Calculated properties

| formula | space group | case | functional | remark | result |
|---|---|---|---|---|---|
| gas-phase reaction MoH2Cp2 + Si(OCH3)(OSiH3)3 → MoH(CH3O)Cp2 + SiH(OSiH3)3 | - | second reactant: a molecular model of a methoxy group; surface modeled: silica | transition-state theory with Eckart tunneling on ωB97M-V//ωB97X-D3(BJ) | not checked against measurements | log10 of the rate constant in cm³ molecule⁻¹ s⁻¹ (100 °C, high-pressure limit) -43.2; log10 of the rate constant in cm³ molecule⁻¹ s⁻¹ (200 °C, high-pressure limit) -37.8; log10 of the rate constant in cm³ molecule⁻¹ s⁻¹ (300 °C, high-pressure limit) -34.2; log10 of the rate constant in cm³ molecule⁻¹ s⁻¹ (400 °C, high-pressure limit) -31.7 |
| h-boron nitride | P63/mmc, hexagonal | defect pair of Al replacing B and a N-on-B antisite defect, at the measured lattice, charge +1, spin 1/2, about C1 symmetry, nucleus: N with 3 B at 1.42 to 1.45 Å, 2.89 Å from the atom with the most spin | r²SCAN on HSE06 geometries | in a test radical the isotropic part was over 25% off the all-electron value | isotropic ¹⁴N hyperfine coupling a 1.99 MHz; axial ¹⁴N hyperfine coupling b (A∥ = a + 2b) 1.64 MHz |
| the intermediate in the aqueous cleavage of the Si-O bond of Si(OSiH3)(OH)2-OSiH3 (a cluster model of SiO2) by F⁻ | - | 2 further explicit waters, etchant at 1 mol/L, associative path; at this point: adduct | ωB97M-V/SMD//B3LYP-D4 | - | Si-O Wiberg bond order (bond to the leaving group) 0.53; intrinsic atomic orbital charge on the central Si 1.90 e; intrinsic atomic orbital charge on the leaving O -1.02 e; Si-F Wiberg bond order (new bond) 0.46 |
| the reaction Mo(HN(CH3)2)(N(CH3)2)3(NH2)* → Mo(N(CH3)2)3(NH2)* + HN(CH3)2* on Mo/N-terminated β-Mo2N(001) | - | - | harmonic transition-state theory on rev-vdW-DF2 | this method missed its lab check on barriers; the barrier may be too low, as DFT didn't follow the whole path | log10 of the forward rate constant in s⁻¹ (200 °C) 7.3; log10 of the forward rate constant in s⁻¹ (300 °C) 8.6; log10 of the forward rate constant in s⁻¹ (400 °C) 9.5; log10 of the backward rate constant in s⁻¹ (300 °C, per site at unit coverages) -3.5 |
| clean Si(001)-(2×1) surface | - | band of the Sn-H stretch of SnH bonded to three Si (one mode per cell) at the reacting site after the step AsH3(g) → AsH2* + H* (at the two atoms of one dimer (bare Si and bare Sn)), slab model with a cell area of 2.4 nm² | r²SCAN+rVV10 | the product may have lower forms | harmonic wavenumber 1871 cm-1; anharmonic wavenumber (Morse estimate) 1803 cm-1; harmonic wavenumber with D in place of H 1328 cm-1 |
| F-terminated amorphous HfO2 (6.7 F nm⁻²) | - | surface Hf atom (bonded to 5 O and F, and to N of the adsorbate; 3.3 Å below the adsorbate-free surface's top heavy atom) beside intact adsorbed Hf(NMe2)4, adsorbate coverage of 0.84 per nm² | r²SCAN ΔSCF on r²SCAN+rVV10 geometries | its lab check passed, but had no case like this; one small patch, and a learned potential made the glass; the surface is metastable, as it has a lower form; less sure for a transition metal in a compound | core-level Hf 4f7/2 binding-energy shift (relative to the substrate's own line) 0.41 eV; initial-state part of the Hf 4f7/2 shift (relative to the substrate's own line) 0.44 eV; final-state (screening) part of the Hf 4f7/2 shift (relative to the substrate's own line) -0.03 eV |
| the reaction Rh(EtCp)(chd)* → Rh(cyclo[CH2CHCHCHCHCH])(EtCp)* + H* on Rh(111) precovered with 7.6 O per nm² | - | 1.57 nm² cell, chd: 1,3-cyclohexadiene | optB88-vdW//rev-vdW-DF2 | the same calculation in rev-vdW-DF2 missed its lab check on clean surfaces' barriers; the layer has a lower arrangement that the search missed; counts from the reactant's rearranged layer; the top may be too high, as its layer is in a higher form than the reactant's; the search may have missed a lower arrangement of the layer; it binds differently on the clean surface | energy of the transition state less that on the clean surface, both relative to the gas -0.42 eV |
| O-site F dopant in amorphous InGaZnO (In/Ga/Zn = 4/1/1) | - | at an O site with original In–O bond lengths of 2.05, 2.18, 2.26 and 2.46 Å | DD-PBE0 | a learned potential made the glass; not checked against measurements; one site in one model | Fermi level, counted upwards from the conduction band minimum, at which the ion takes two electrons and parts into a neutral O vacancy and a distant ion (charge +1) 0.71 eV |
| amorphous indium gallium zinc oxide with an atomic ratio of In:Ga:Zn = 3:1:1 | - | O atom (bonded to 3 In and 1 Ga; 2.84 Å from the defect) at an O vacancy holding one H (charge -1; as H on metal; the missing O was bonded to 4 In; nearest metals In at 2.2 Å, In at 2.3 Å, In at 2.5 Å, In at 2.6 Å and Ga at 3.5 Å) | r2SCAN | not checked against measurements; a learned potential made the glass; it may ionize in a larger cell; metals trap two of the electrons, and in HSE06 such forms are almost never as stable as charge +1; without the cell's charged background, about 0.2 eV higher per unit of positive charge; with the core hole its sign may differ | initial-state O 1s binding-energy shift (relative to its element's mean in the defect-free film) 0.80 eV; initial-state O 1s binding-energy shift (relative to the same atom without the defect) 0.17 eV |
| Ir(111) surface step CH3CH(CH3)OH(a) → CH3CH(CH3)O(a) + H(a) (1.9 MeCp/nm² preadsorbed) | - | periodic surface cell of 1.61 square nanometres | harmonic transition-state theory on optB88-vdW//rev-vdW-DF2 | the same calculation in rev-vdW-DF2 missed its lab check on clean surfaces' barriers; may be too fast, as any rise to the separated fragments isn't counted | log10 of the forward rate constant in s⁻¹ (200 °C) 6.9; log10 of the forward rate constant in s⁻¹ (300 °C) 7.7; log10 of the forward rate constant in s⁻¹ (400 °C) 8.3 |
| surface step chd* → cyclo[CH2CHCHCHCHCH]* + H* on the Ru(0001) surface carrying 5.9 preadsorbed CH3 per nm² | - | 1.02 nm² cell, chd: 1,3-cyclohexadiene | RPBE//rev-vdW-DF2 | the reactant is unbound in this method, so this means little | activation barrier from the adsorbed reactant 0.37 eV |
| amorphous In-Ga-Zn oxide (In:Ga:Zn = 3:2:1) | - | H atom (neighbours Zn at 1.69 Å (which has 5 O), Ga at 1.77 Å (4 O); nearest O at 2.34 and 2.58 Å) at an O vacancy holding one H (charge -1; as H on metal; the missing O was bonded to 1 In, 2 Ga and 1 Zn; nearest metals Ga at 1.8 Å, In at 1.9 Å, Ga at 2.3 Å, Zn at 2.3 Å and Ga at 3.5 Å) | HSE06 on r²SCAN geometries | such values missed their lab check, which had only other elements; a learned potential made the glass; metals trap two of the electrons, and in HSE06 such forms are almost never as stable as charge +1 | quadrupole coupling C_Q of ²H 0.068 MHz; field-gradient asymmetry η 0.17 |
| 4H-silicon carbide | P63mc, hexagonal | defect pair of B replacing C and Mg replacing Si, cubic-like C and Si lattice sites, q = +1: m_tot = 2 μ_B, q = 0: m_tot = 1 μ_B, metastable geometry used for q = 0 | r2SCAN | one charge is never the lowest (negative U) | mass-weighted displacement ΔQ between the charge states (+1/0) 0.98 amu^½ Å; largest displacement of an atom between the charge states (+1/0) 0.09 Å |
| SiIOCH(CH2N(CH3)2)(CH3)/NiSi(010) (Ni/Si-terminated, b < a < c) | - | - | RPBE//rev-vdW-DF2 | the same calculation in rev-vdW-DF2 missed its lab check; some starts fell apart, so it may be short-lived | formation energy (against CH4(g), NH3(g), H2O(g), SiH4(g), HI(g) and H2(g)) 4.10 eV |
| Lu2Ni2In | Cmmm, orthorhombic | (011) top surface, current along [100], single crystal, fully diffuse surfaces, setting with a < b | r²SCAN + a Boltzmann size-effect model | not checked against measurements; its bulk resistivity comes from a calculation that missed its lab check | square-wire resistivity at 295 K (5 nm wide) 19.4 μΩ cm; square-wire resistivity at 295 K (10 nm wide) 14.7 μΩ cm; square-wire resistivity at 295 K (20 nm wide) 12.4 μΩ cm |
| a-In-Zn-O (cation ratio In:Zn = 5:1) | - | O atom (bonded to 4 In at 2.10 to 2.26 Å), quenched sample no. 7, free of defects | HSE06 on r²SCAN geometries | such values missed their lab check; a learned potential made the glass | quadrupole coupling C_Q of ¹⁷O 2.71 MHz |
| one additional B atom incorporated in an amorphous Ti37Al27C36 matrix | - | ground-state site, average across supercells | r2SCAN | a most stable site has a host atom moved to another place, and a lower one may have been missed; a learned potential made the glass | distance from B to the nearest host atom 1.57 Å; coordination number of B 7.7 |
| zinc blende gallium(III) arsenide | - | defect pair of an As-on-Ga antisite defect and Sn replacing Ga, Q = 0, S = 1/2, point group ~Cs | DD-PBE0 on HSE06 geometries | - | net spin on all the As atoms 0.80 electrons; net spin on all the Ga atoms 0.19 electrons; net spin on all the Sn atoms 0.01 electrons |
| a-Ga-Zn-O (cation ratio Ga:Zn = 2:1) | - | O atom (bonded to 3 Ga; 2.88 Å from the defect) at an O vacancy holding one H (charge -1; as H on metal; the missing O was bonded to 3 Ga; nearest metals Ga at 1.6 Å, Ga at 1.7 Å, Ga at 2.2 Å, Zn at 3.3 Å and Ga at 3.5 Å) | r2SCAN | not checked against measurements; a learned potential made the glass; metals trap two of the electrons; without the cell's charged background, about 0.2 eV higher per unit of positive charge; with the core hole its sign may differ | initial-state O 1s binding-energy shift (relative to its element's mean in the defect-free film) 0.02 eV; initial-state O 1s binding-energy shift (relative to the same atom without the defect) -0.35 eV |
| V_O near the interface of orthorhombic HfO2 with its (100) face on amorphous Al2O3 | - | 5.8 Å inside o-HfO2 from interface #2, site with 3 Hf neighbours | HSE06 | one site in one model; a metastable level; this method missed its lab check | transition level above valence band of amorphous Al2O3 (-1/-2) 4.78 eV; transition level below conduction band of amorphous Al2O3 (-1/-2) 0.65 eV |
| amorphous indium gallium zinc oxide with an atomic ratio of In:Ga:Zn = 1:2:1 | - | Zn atom (bonded to 5 O; 3.37 Å from the defect) at interstitial H (charge -1; as H on metal; nearest metals Ga at 1.6 Å, Zn at 2.2 Å, Zn at 2.6 Å, Ga at 3.1 Å and Ga at 3.2 Å) | HSE06 on r²SCAN geometries | such values missed their lab check; a learned potential made the glass; usually not the lowest form at this charge; includes a lasting rearrangement of the glass | quadrupole coupling C_Q of ⁶⁷Zn 24.0 MHz |
| GaN | P63mc | interstitial F at the threading edge (a-type) dislocation, Burgers vector 1/3⟨11-20⟩, line along [0001], glide plane (1-100), core structure: 8 ring, one defect per 10.4 Å of line | r2SCAN | - | distance from F to its nearest atom (at the core, charge -1) 1.88 Å; Löwdin charge of F (at the core, charge -1) -0.40 e; distance of its best site from the core's centre (charge -1) 1.2 Å; excess Voronoi volume of its best site in the clean core (charge -1) 12.2 % |
| zinc blende AlN co-doped with 12.5% Ga and 12.5% Gd on the cation sites | - | stress-free, Al36Ga6Gd6N48 SQS supercell, one configuration | PBEsol | not checked against measurements | lattice constant a 4.503 Å |
| Q³ α-cristobalite SiO2(101) surface (4.9 SiOH nm⁻²) | - | band of the bend of OH bonded to Zr (mixed with the motion of the slab's own bonds; torsion of OH bonded to Si; one mode per cell) at the reacting site before the step Zr-O-H* + HfCl4 → Zr-O-HfCl3* + HCl (earlier: ZrCl4 binds at O-H and loses Cl as HCl, then H2O replaces the grafted group's Cl with OH, releasing HCl (three times)), slab model with a cell area of 1.6 nm² | PBEsol | such values missed their lab check in r2SCAN+rVV10; less sure, as it couples to atoms that were held | harmonic wavenumber 635 cm-1 |
| V_O–H pair near the amorphous Al2O3/β-Ga2O3(-201) heterointerface | - | 0.7 Å deep in a-Al2O3, measured from interface 2 | HSE06 | one site in one model; a lower structure may be missing; the passivant doesn't stay bonded at the defect; its depth differs with its charge; not checked against measurements | binding energy (positive if bound) relative to a free H atom (Fermi level at the VBM of β-Ga2O3) 6.43 eV; binding energy (positive if bound) relative to a free H atom (Fermi level at mid-gap of β-Ga2O3) 4.33 eV |
| a free-standing (011) film of 4 cation layers cut from polar orthorhombic (Pca21) Hf0.5Zr0.5O2 | - | polar axis c, Hf and Zr in alternate planes, 1×2 cell, with 1 × (O²⁻ added on the positive face and O²⁻ taken off on the negative face) per 75 Å² cell, faces named by its polarization as cut | r²SCAN+rVV10 | not checked against measurements; the film left that phase as it relaxed, and what it became depends on the search; the bare film is only metastable | energy change from the bare film (per pair of charges put on the faces, negative if favorable) -2.711 eV |
| rutile TiO2 | P42/mnm | Cu on Ti's site, net spin 5 μB at charge +2 and 4 μB at charge +1, in a metastable form at charge +1 | DD-r²SCAN | the same atoms are lower as another defect; depends on the cell's size; from an extrapolated curve; such barriers missed their lab check, and real ones can be far lower | classical capture barrier from the configuration-coordinate curves (electron capture at charge +2) 0.99 eV; Marcus capture barrier (electron capture at charge +2) 0.85 eV |
| hafnium orthosilicate (HfSiO4) | I41/amd, tetragonal | defect pair of N replacing O and N replacing O, charge -1, spin 1/2, about C1 symmetry, nucleus: Hf with 7 O at 2.11 to 2.29 Å and 1 N at 2.14 Å, 2.14 Å from the atom with the most spin | r²SCAN on HSE06 geometries | this charge is never the stable one; the isotropic part lacks core polarization | isotropic ¹⁷⁷Hf hyperfine coupling a -23.4 MHz; axial ¹⁷⁷Hf hyperfine coupling b (A∥ = a + 2b) 1.00 MHz |
| gaseous SiHClBr2 | - | name: dibromochlorosilane | binary-encounter-Bethe (BEB) theory on G0W0 levels//ωB97X-D3(BJ) | not checked against measurements | total electron-impact ionization cross section at 12 eV 0.298 Å²; total electron-impact ionization cross section at 15 eV 2.42 Å²; total electron-impact ionization cross section at 20 eV 6.30 Å²; total electron-impact ionization cross section at 30 eV 11.2 Å²; total electron-impact ionization cross section at 50 eV 14.5 Å²; total electron-impact ionization cross section at 70 eV 14.8 Å² |
| SiH2(NEt2)2 adsorbed on amorphous Al2O3 with 7.2 F per nm² | - | intact molecule, surface coverage 0.45 nm^-2 | ωB97M-V//r²SCAN+rVV10 | not checked against measurements; one small patch, and a learned potential made the glass; the surface is metastable, as it has a lower form | adsorption energy (negative if bound) -2.00 eV |
| a-In-Zn-O (cation ratio In:Zn = 1:1) | - | In atom (bonded to 6 O at 2.08 to 2.45 Å), quenched sample no. 5, free of defects | HSE06 on r²SCAN geometries | such values missed their lab check, which had only other elements; a learned potential made the glass | quadrupole coupling C_Q of ¹¹⁵In 164 MHz |
| gas-phase protolysis Rh(EtCp)(chd) + CH3OH → Rh(CH3O)(chd) + EtCpH | - | EtCpH: 1-ethylcyclopentadiene, chd: 1,3-cyclohexadiene | ωB97M-V//ωB97X-D3(BJ) | this method missed its lab check on transition metals' reaction enthalpies | reaction enthalpy at 298 K 182.3 kJ/mol; Gibbs energy of reaction at 100 °C and 1 bar 169.7 kJ/mol; Gibbs energy of reaction at 200 °C and 1 bar 166.8 kJ/mol; Gibbs energy of reaction at 300 °C and 1 bar 164.1 kJ/mol; Gibbs energy of reaction at 400 °C and 1 bar 161.4 kJ/mol |